- uncovered TiN(100) compared with amorphous SiO2 having an OH density of 4.1 nm⁻², initial uptake of (2,4-dimethylpentadienyl)(ethylcyclopentadienyl)ruthenium after the inhibitor butanal (100 Pa; a layer with a one-molecule gap in each cell wherever it stays), precursor at 10 Pa: transition-state theory on r²SCAN+rVV10 (no better than guessing on published processes) (remark: this method missed its lab check on sticking probabilities; first steps on ideal surfaces, not a film's selectivity; one patch of a glass that a learned potential made; the slab has a lower form; this approach missed its lab check on selectivity; uptake on SiO2 is rough; uptake on TiN(100) may be too low) log10 of the uptake rate on TiN(100) over that on SiO2 at 250 °C -38.2, log10 of the uptake rate on TiN(100) over that on SiO2 at 350 °C -33.1